Simulation summary

| Formula | Symmetry | Theory | Result |
|---|---|---|---|
| ZrMnSi | Pnma | r²SCAN | formation energy from the elements -0.77 eV per atom |
| Fe$_{8}$O$_{9}$ | P-1 | Boltzmann equation in r2SCAN+U | mean fractional phonon linewidth ⟨Γ/ω⟩ at T = 300 K from r²SCAN+U 3.7 % |
| RbC$_{3}$O$_{3}$ | C2/m | r2SCAN+rVV10 | shear modulus 12 GPa; Young modulus 32 GPa |
| olivine-type Mg$_{2}$GeSe$_{4}$ | - | strained cells' stresses (r2SCAN+rVV10) | P-wave modulus (AMSET input) 85 GPa |